Formula, Symmetry, Case, Method, Remark, "Lowest frequency of resonant phonon scattering, identified from phase shifts, sharp or broad [THz]"
3C-silicon carbide, F-43m, "La_Si defect, charge state q = 0, spin S = 1/2", PBEsol (partly with r2SCAN force constants) + T-matrix, "not checked against measurements; leaves out scattering by the defect's spin or reorientation; from a small supercell, whose images affect the defect strongly; sensitive to a small gap between the defect's levels", 1.7
cubic diamond (carbon), -, "Ba_C defect, uncharged", PBEsol (partly with r2SCAN force constants) + T-matrix, "not checked against measurements; from a small supercell, whose images affect the defect strongly", 5.2